Simulation summary

Q: What does DFT-r2SCAN give for Zn3Cu8Sr3 [Immm]?
A: The states at the Fermi level per eV per atom of its element (Sr 4d) is 0.51, the states at the Fermi level per eV per atom of its element (Cu 3d) is 0.077 and the states at the Fermi level per eV per atom of its element (Zn 3d) is 0.007.

Q: What does r2SCAN + spin-orbit coupling give for Na5HF4 [R-3m]?
A: The valence spin splitting is 0.00 meV, the valence spin splitting coefficient α is 0.00 eV Å, the conduction spin splitting is 0.00 meV and the conduction spin splitting coefficient α is 0.00 eV Å.

Task: estimate the r2SCAN + spin-orbit coupling result for C14H17NO [P-1].
Answer: valence spin splitting 0.00 meV, valence spin splitting coefficient α 0.00 eV Å, conduction spin splitting 0.00 meV and conduction spin splitting coefficient α 0.00 eV Å

Q: What does r2SCAN+rVV10 give for Cd3AgCl8 [C2/m]?
A: The hole mass (along b) is 1.3 m_e and the hole mass (along c) is 1.5 m_e.

Task: estimate the DFT-r2SCAN result for SnMn4Ti5 [P4/mmm].
Answer: states at the Fermi level per eV per atom of its element (Ti 3d) 0.92, states at the Fermi level per eV per atom of its element (Mn 3d) 0.79, states at the Fermi level per eV per atom of its element (Sn 5s) 0.031 and states at the Fermi level per eV per atom of its element (Sn 5p) 0.18

Q: What does DFT-r2SCAN give for Pt9CoCr2 [P4/mmm]?
A: The largest spin moment within a sphere is 3.23 μB.

Task: estimate the DFT-HSE06 result for Ac3CmZr4O14 [R-3m].
Answer: calculated band gap 4.95 eV

Q: What does DFT-r2SCAN give for MoTa4 [I4/m]?
A: The resistivity times mean free path along worst axis is 8.81 ×10⁻¹⁶ Ω m².